DFT results

CoPt3Cu2 (Pmm2, No. 25), neutral Co monovacancy (V(Co)), 36-atom cell
functional: HSE06
density of states within about 0.4 eV of the Fermi level: 0.431 states/eV per atom
spin polarisation near the Fermi level: -11.72 %
net spin moment of the cell: 15.18 μB
largest spin moment on one atom: 2.449 μB

IrZnIn2 (P63/mmc), neutral Ir-on-In antisite, 32-atom cell
functional: PBEsol
density of states within about 0.4 eV of the Fermi level: 0.334 states/eV per atom

CaRu2O6 (P-31m, No. 162), neutral Ca on the Ru site (Ca(Ru)), 27-atom cell
functional: HSE06
net spin moment of the cell: 0.000 μB
largest spin moment on one atom: 1.754 μB

AlB2-type ScB2 (P6/mmm), Na substituting for Sc, 1 in 8
functional: BEEF-vdW
substitution energy: 4.1 eV

ordered In0.8Al0.2P0.4Sb0.6 (C2, No. 5), (100) facet, 14.6 Å film
functional: r2SCAN
surface energy: 0.7 J/m²

Ti5Mo5Ge3Si3 (Cm, No. 8), Zr dopant on a Ti site (Zr(Ti)) (next to 2 Ge, 2 Mo, 3 Si and 4 Ti), 1 in 10
functional: HSE06
density of states within about 0.4 eV of the Fermi level: 0.400 states/eV per atom

Mn2CoAl (F-43m, No. 216), Rh dopant on a Co site (Rh(Co)), 1 in 8
functional: MACE-MPA-0 (machine-learned potential)
substitution energy: -0.4 eV

Pd6AuSb2 (C2/m, No. 12)
functional: r2SCAN
density of states within about 0.4 eV of the Fermi level: 0.426 states/eV per atom

As2Te2S (C2/m)
functional: r2SCAN+D3(BJ)
volume: 26 Å³ per atom

ordered W0.5Mo0.5SSe, nanosheet
functional: PBEsol
computed widest gap near the Fermi level: 1.682 eV
computed gap between filled and empty levels: 1.682 eV

PdCrO4 (I41md), (110) surface, 4.5 Å film
functional: r2SCAN
largest spin moment on one atom: 0.000 μB

MgZr2Ti (P4/mmm, No. 123)
functional: HISS
remark: doubtful
mean Fermi velocity: 3.157 10⁵ m/s

Cr3Al4 (I4/mmm, No. 139), (100) facet, 6.0 Å film
functional: PET-OMat-S (machine-learned potential)
surface energy: 2.1 J/m²

Ba2CuO3 (Immm, No. 71)
functional: MACE-MPA-0 (machine-learned potential)
volume: 18 Å³ per atom

HfZrTiS3Se3 (R3, No. 146)
functional: HSE06+D3
computed band gap: 0.9 eV

Mg5Pd4In4 (P-1, No. 2), neutral Pd on the In site (Pd(In)), 26-atom cell, from the pure elements
functional: r2SCAN+SOC
remark: doubtful: it includes the strain energy of another functional's geometry
defect formation energy: -0.1 eV